Calculated properties

Calculations on a surface Si atom (bonded to 3 Si, and to C of the adsorbate; 1.9 Å below the adsorbate-free surface's top heavy atom) beside reacted Hf(MeCp)2Me(OMe) (split into C13H17ClHfO (with Cl from the slab, with no bond to the surface) and CH3 (on Si)) on silicon (100) surface in the 2×1 reconstruction with one chlorine atom bonded to each dimer atom (0.42 nm⁻² coverage) with r2SCAN ΔSCF on r2SCAN+rVV10 geometries (remark: its lab check passed, but had no case like this; other products may be lower) yield a core-level Si 2p3/2 binding energy (from the vacuum level of the adsorbate-free surface, calibrated to one measured line) of 105.01 eV, a core-level Si 2p3/2 binding-energy shift (relative to the substrate's own line) of 0.09 eV, an initial-state part of the Si 2p3/2 shift (relative to the substrate's own line) of -0.16 eV and a final-state (screening) part of the Si 2p3/2 shift (relative to the substrate's own line) of 0.25 eV.